According to HISS, interstitial H in amorphous In2O3 (in cells of 150 atoms) (number of atoms: 150, sample index: 4, Fermi level: CBM, reference: ½H2) (remark: a learned potential made the glass; the activation energy is too high, to judge by measurements on In-Ga-Zn oxides) has an E_form,min + E_mig (long-range), charge +1 of -0.08 eV.
According to hybrid DFT (HSE06), hydrogen interstitial defect in amorphous In-Ga-Zn oxide of metal composition In:Ga:Zn = 4:1:1 (number of atoms: 174, sample index: 2, Fermi level: CBM, reference: ½H2) (remark: a learned potential made the glass; the activation energy is too high, to judge by measurements) has an E_form,min + E_mig (long-range), charge +1 of 0.04 eV.
According to HISS, H interstitial in an amorphous In-Zn mixed oxide (In:Zn = 1:5 by moles of metal) (number of atoms: 150, sample index: 4, Fermi level: CBM, reference: ½H2) (remark: a learned potential made the glass; the activation energy is too high, to judge by measurements) has an E_form,min + E_mig (long-range), charge +1 of 0.23 eV.
According to DFT (r2SCAN), interstitial H in amorphous In-Ga-Zn oxide (In:Ga:Zn = 1:2:1) (171-atom sample no. 3, Fermi level at the conduction band minimum, against ½H2) (remark: a learned potential made the glass; the activation energy is too high, to judge by measurements) has an E_form,min + E_mig (long-range), charge +1 of 0.27 eV.